SrMnGa3 (Pm-3m) by r2SCAN → computed band gap 0.0 eV
KNa2IrN2 (Pnnm) by r2SCAN → computed band gap 2.5 eV
La2CoIr4P3 (P-4m2) by r2SCAN → computed band gap 0.0 eV
Y3InB (Pm-3m) by r2SCAN → computed band gap 0.0 eV